{"compound": "interstitial O atom in the vicinity of the a-HfO2/a-In2O3 interface", "system": "2.9 Å into amorphous In2O3 from interface 2, bonded to 1 Hf + 2 In at charge +1 and to 4 In at charge -2", "method": "HISS", "remark": "one site in one model; one charge is only metastable; the glass itself may hold the carrier; the defect moves or rebonds away from this site; its depth differs with its charge; the same calculation in HSE06 missed its lab check", "0/-1 trap level above the valence band edge of amorphous In2O3 [eV]": 3.39}